DFT results

| Compound | Case | Method | Remark | a_armchair [Å] | Zigzag-direction cell parameter [Å] | Distance between the top and bottom atomic planes [Å] | Polar cation displacement along the armchair direction [Å] | 2D polarization (in-plane) [pC/m] | Cation effective charge over the full polar displacement [e] |
|---|---|---|---|---|---|---|---|---|---|
| an SnS-type monolayer of SnSe | at +2% strain along the zigzag axis with the other axis held, relaxed from a polar start | r²SCAN | not checked against measurements | 4.609 | 4.241 | 2.89 | 0.460 | 338 | 4.5 |